DFT results

With HSE06, we obtain for K2Y2ZnO5 (P3m1) a net spin moment of 0.00 μB/atom.

With DD-r²SCANH, we obtain for NaOCN (Pmn21) an energy by which the lowest direct gap exceeds the band gap with the DD-r2SCANH functional of 0.14 eV.

Calculations on Li4AlSbO6 (C2) with r²SCAN+U yield a formation energy of -2.42 eV atom⁻¹.

Calculations on SrMn(PO4)2 (P-3) (element: Li) with r²SCAN+U yield an average Li intercalation voltage of 3.82 V and a Li insertion capacity of 155 mAh/g.